Computed values

Formula	Case	Method	Remark	O 1s binding energy shift in the initial-state approximation, relative to the O mean in the pristine film [eV]	ΔE_B(O 1s, initial state) with respect to the same site in the defect-free cell [eV]
amorphous In-Ga-Zn-O (In:Ga:Zn = 1:3:6)	O atom (of a hydroxyl; neighbours Ga at 1.87 Å (which has 5 O), Zn at 2.05 Å (4 O); H at 1.022 Å; 1.02 Å from the defect) at interstitial H (charge +1; as a hydroxyl; nearest metals Ga at 2.4 Å, Ga at 2.5 Å, Zn at 2.6 Å, Zn at 2.7 Å and Ga at 2.9 Å)	r2SCAN	not checked against measurements; a learned potential made the glass; without the cell's charged background, about 0.2 eV higher per unit of positive charge; with the core hole its sign may differ	0.69	1.23
amorphous In-Ga-Zn-O (In:Ga:Zn = 5:1:6)	O atom (bonded to 3 In and 1 Zn; 2.66 Å from the defect) at an O vacancy with one H 3.2 Å away (charge -1; as H on metal; the missing O was bonded to 1 In, 1 Ga and 1 Zn; the metals nearest to the vacant site are In at 1.7 Å, In at 2.0 Å, In at 2.3 Å, Zn at 2.3 Å and Zn at 3.7 Å)	r2SCAN	not checked against measurements; a learned potential made the glass; the structure isn't a minimum in HSE06; metals trap two of the electrons, and in HSE06 such forms are almost never as stable as charge +1; without the cell's charged background, about 0.2 eV higher per unit of positive charge; with the core hole its sign may differ	0.26	0.18
amorphous In-Ga-Zn-O (In:Ga:Zn = 1:1:2)	O atom (bonded to 1 In, 1 Ga and 1 Zn; 2.51 Å from the defect) at an O vacancy holding one H (charge -1; as H on metal; the missing O was bonded to 1 In, 1 Ga and 1 Zn; nearest metals Ga at 1.7 Å, In at 2.2 Å, Zn at 2.4 Å, Zn at 3.1 Å and Zn at 3.2 Å)	r2SCAN	not checked against measurements; a learned potential made the glass; it may ionize in a larger cell; metals trap two of the electrons, and in HSE06 such forms are almost never as stable as charge +1; without the cell's charged background, about 0.2 eV higher per unit of positive charge; with the core hole its sign may differ	-0.49	-0.16
amorphous In-Zn oxide (In:Zn = 5:1)	O atom (bonded to 2 In and 1 Zn; 3.48 Å from the defect) at interstitial H (charge -1; as H on metal; nearest metals In at 1.8 Å, In at 2.3 Å, In at 2.5 Å, In at 3.1 Å and In at 3.1 Å)	r2SCAN	not checked against measurements; a learned potential made the glass; usually not the lowest form at this charge; includes a lasting rearrangement of the glass; without the cell's charged background, about 0.2 eV higher per unit of positive charge; with the core hole its sign may differ	-0.74	-0.04